Calculated properties

Within r²SCAN, NiZn2Al (Pmmn) is found to have an intraband plasma frequency of 6.25 eV, an RMS Fermi velocity of 8.14 ×10⁵ m/s, a ρ0 × λ of 11.1 ×10⁻¹⁶ Ω m², an ωp,min of 5.17 eV, a largest principal value of ωp of 7.23 eV and a ρλ product along the best axis of 8.96 ×10⁻¹⁶ Ω m².

Zr2Mo4Ga3C3 (C2/c) was studied in r²SCAN, where its average Bader volume of Zr equals 14.1 Å^3, its average Bader volume of Mo equals 14.1 Å^3, its average Bader volume of Ga equals 17.9 Å^3 and its average Bader volume of C equals 10.3 Å^3.